| formula | symmetry | case | method | remark | vacuum work function [eV] | lab value |
|---|---|---|---|---|---|---|
| YRu4Sn6 | I-42m | (001) slab, 4.9-Å-thick slab | DFT (r2SCAN) | - | 4.60 | - |
| TaRuRhGa | I-4m2 | (100) surface, 10.3 Å film | TM | - | 4.68 | - |
| OsOCl2 | Immm | nanosheet, 1L nanosheet | BEEF-vdW | doubtful | 5.31 | - |
| Mg5Zn | P-6m2 | (11-20) slab, 6.3-Å-thick slab | hybrid DFT (HSE06) | - | 3.33 | - |
| tetragonal CeC2 | I4/mmm | (110) surface, 7.9 Å film | r²SCAN+D4 | - | 2.63 | CeC2 (I4/mmm): work function = 2.49 eV |
| Ni2Si (dinickel silicide) | P4/nmm | (100) slab, 11.9-Å-thick slab | DFT-LDA | - | 4.97 | Ni2Si (Pnma): work function = 4.94 eV |
| TiW4 | I4/m | (101) surface, 8.6 Å film | DFT (r2SCAN) | - | 3.96 | - |
| ZrTi3Nb3 | P2_1/m | (110) slab, 7.7-Å-thick slab | DFT (PBEsol) | - | 3.74 | - |